Simulation summary

Zr₈Fe₃Ge in P422
functional: r²SCAN+rVV10
density of states within about 0.4 eV of the Fermi level: 1.101 states/eV per atom
spin polarisation near the Fermi level: -9.85 %
largest spin moment on one atom: 2.293 μB

Sr₆Ag₃AlSn₂ in C2, +2% strain along [001], no Poisson relaxation
functional: hybrid DFT (HSE06)
density of states within about 0.4 eV of the Fermi level: 0.524 states/eV per atom
energy relative to the unstrained cell: 2.376 meV/atom
uniaxial stress, positive in tension: 1.084 GPa

CdCrSn in P4/nmm
functional: PBEsol+SOC
density of states within about 0.4 eV of the Fermi level: 0.640 states/eV per atom
largest spin moment on one atom: 3.192 μB
largest orbital moment on one atom, in size: 0.029 μB

SrMg2PtPb in Fmm2
functional: N12
density of states within about 0.4 eV of the Fermi level: 0.561 states/eV per atom

Zr₂Pd in Fmmm
functional: LDA (VWN)
density of states within about 0.4 eV of the Fermi level: 0.741 states/eV per atom

K₂In₂PbSn in P4mm
functional: MS-PBEl
remark: doubtful
density of states within about 0.4 eV of the Fermi level: 0.262 states/eV per atom

NiAs-type cobalt(II) sulfide
functional: PBEsol+SOC
density of states within about 0.4 eV of the Fermi level: 0.838 states/eV per atom

Co2ZnGe in Cmmm
functional: HISS
density of states within about 0.4 eV of the Fermi level: 0.337 states/eV per atom

TiTa₂W₃N₆ in P3m1
functional: r²SCAN+D3(BJ)
density of states within about 0.4 eV of the Fermi level: 0.352 states/eV per atom

Ti₆HfSiC₄ in P6̄m2
functional: vdW-DF2
density of states within about 0.4 eV of the Fermi level: 0.526 states/eV per atom

MgCd3Pt4In4 in P-43m
functional: DFT (r2SCAN)
density of states within about 0.4 eV of the Fermi level: 0.403 states/eV per atom
highest zone-centre vibration of the computed cell: 234.5 cm⁻¹
energy of mixing from MgPtIn and CdPtIn in the F-43m structure: -2.715 meV/atom

BaSi₂ (barium disilicide) in P6₃/mmc, at the lattice parameters of SrSi₂
functional: r²SCAN-L
density of states within about 0.4 eV of the Fermi level: 0.308 states/eV per atom

SnMoS₂Se₂ in P3m1
functional: revTPSS
density of states within about 0.4 eV of the Fermi level: 0.381 states/eV per atom

Mn₃Si (trimanganese silicide) in P4/mmm
functional: r²SCAN+SOC
density of states within about 0.4 eV of the Fermi level: 0.817 states/eV per atom
largest orbital moment on one atom, in size: 0.010 μB

Ca2PtGaO6 in R-3
functional: DFT (PBEsol)
density of states within about 0.4 eV of the Fermi level: 0.459 states/eV per atom
shear modulus (Hill average): 41.24 GPa
Young's modulus (Hill average): 114.6 GPa
highest zone-centre vibration of the computed cell: 721.2 cm⁻¹
Poisson's ratio (Hill average): 0.389
longitudinal speed of sound in a polycrystal: 5.892 km/s

Si₃P₄ in Fd3̄m
functional: hybrid DFT (HSE06)
remark: doubtful
density of states within about 0.4 eV of the Fermi level: 0.247 states/eV per atom

Mn2FeCoAl8 in I4/mmm
functional: r²SCAN+SOC
density of states within about 0.4 eV of the Fermi level: 0.425 states/eV per atom
largest spin moment on one atom: 2.465 μB
largest orbital moment on one atom, in size: 0.014 μB

IrRuNi₂Si₂ in P4mm
functional: TPSS
density of states within about 0.4 eV of the Fermi level: 0.926 states/eV per atom
spin polarisation near the Fermi level: -8.95 %
largest spin moment on one atom: 0.547 μB

In₂Ga₂PSbN₂ in Pm
functional: DFT (PBEsol)
density of states within about 0.4 eV of the Fermi level: 0.156 states/eV per atom
shear modulus (Hill average): 33.18 GPa
Young's modulus (Hill average): 87.81 GPa
highest zone-centre vibration of the computed cell: 526.7 cm⁻¹
Poisson's ratio (Hill average): 0.323
longitudinal speed of sound in a polycrystal: 4.592 km/s

CdPbS₂ in P4/mmm
functional: DFT (PBEsol)
density of states within about 0.4 eV of the Fermi level: 0.150 states/eV per atom
highest zone-centre vibration of the computed cell: 192.1 cm⁻¹
energy of mixing from PbS and CdS in the Fm-3m structure: 72.09 meV/atom

Ti2Ta4CN5 in P3m1
functional: DFT (PBEsol)
density of states within about 0.4 eV of the Fermi level: 0.462 states/eV per atom
spin polarisation near the Fermi level: 5.50 %
largest spin moment on one atom: 0.309 μB

rocksalt cadmium oxide
functional: rVV10
density of states within about 0.4 eV of the Fermi level: 0.337 states/eV per atom
highest zone-centre vibration of the computed cell: 421.2 cm⁻¹

HfZrCr4 in F-43m
functional: AM05
density of states within about 0.4 eV of the Fermi level: 0.781 states/eV per atom

Ni₃RhAl₆ in Amm2
functional: TPSS
density of states within about 0.4 eV of the Fermi level: 0.348 states/eV per atom